4H-SiC (space group P63mc), vanadium (V, which isn't a vacancy) on Si's site, 4H polytype, charge 0, spin 1/2, on the quasi-cubic site of Si, about Cs symmetry, nucleus: Si with 4 C at 1.88 to 1.90 Å, 3.13 Å from the atom with the most spin by DD-PBE0 on HSE06 geometries (remark: the isotropic part lacks core polarization) → isotropic ²⁹Si hyperfine coupling a -0.99 MHz, axial ²⁹Si hyperfine coupling b (A∥ = a + 2b) -0.38 MHz
Si-I, interstitial Cu, charge 0, spin 1/2, about Td symmetry, nucleus: Si with 4 Si at 2.36 Å, 7.09 Å from the atom with the most spin, mean of 12 alike by HSE06 hybrid DFT (remark: probably depends on the cell's size; the isotropic part lacks core polarization) → isotropic ²⁹Si hyperfine coupling a -2.16 MHz, axial ²⁹Si hyperfine coupling b (A∥ = a + 2b) -0.21 MHz